DFT results

HSE06 gives Zn₃SeS₂ [Imm2, No. 44] a theoretical smallest valence-to-conduction band separation at the same k-point of 2.92 eV and a theoretical E_g (with SOC) of 2.87 eV.
r²SCAN gives Sc₂Ge₂O₇ [P2₁/c, No. 14] (remark: without LO-TO splitting) a highest phonon wavenumber at q = 0 (without LO–TO splitting) of 1073 cm-1.